Calculated properties

## monoclinic ZrO2 (P21/c, #14), Ga substitutional on Zr next to a Ta substitutional on Zr, charge +1, spin 1/2, about C1 symmetry, nucleus: Zr with 7 O at 2.04 to 2.30 Å, 2.3 Å from the atom with the most spin
DD-PBE0 on HSE06 geometries results
remark: a lower, rearranged state exists; the isotropic part is numerically unsure by about 3 MHz; the isotropic part lacks core polarization
isotropic ⁹¹Zr HFCC: 9.02 MHz

## m-HfO2, Zr substitutional on Hf next to a Zr substitutional on Hf, charge -1, spin 1/2, about C1 symmetry, nucleus: Zr with 7 O at 2.10 to 2.27 Å, part of the defect, 3.29 Å from the atom with the most spin
DD-PBE0 on HSE06 geometries results
remark: hardly checked against measurements for such a metal; much of the isotropic part may be the PAW potential's error; the isotropic part is numerically unsure by about 3 MHz; the orbital term is left out, and may be large; the isotropic part lacks core polarization
isotropic ⁹¹Zr HFCC: 44.6 MHz

## HfZrO4 (Pc), W on Hf's site next to a vacancy of O, polar orthorhombic phase, Hf and Zr in alternate (001) planes, charge +1, spin 1/2, on the O site with 2 Hf and 2 Zr at a mean 2.19 Å, about C1 symmetry, nucleus: Zr with 6 O at 2.06 to 2.23 Å, 3.41 Å from the atom with the most spin
r²SCAN on HSE06 geometries results
remark: hardly checked against measurements for such a metal; the isotropic part is numerically unsure by about 3 MHz; the isotropic part lacks core polarization; in a test radical the isotropic part was over 25% off the all-electron value
isotropic ⁹¹Zr HFCC: 12.0 MHz